First-principles data

With rev-vdW-DF2, we obtain for KAsSeS (No. 8) a volume of 28.1 Å³/atom.